DFT results

AlPSSe3 in P1, #1
functional: PBEsol+D3(BJ)
remark: doubtful: it includes the strain energy of another functional's geometry
ΔHf: -0.4 eV per atom

Pt4FeMn3 in P4/mmm, #123
functional: LAK
remark: not the ground state
magnetic moment: 2.2 μ_B/atom